Calculated properties

formula	space group	method	remark	calculated minimum direct band gap [eV]
NaSmP2S6	P21/c	OFR2	4f levels left out	2.93
Li2WO4	R-3	RPBE	-	5.16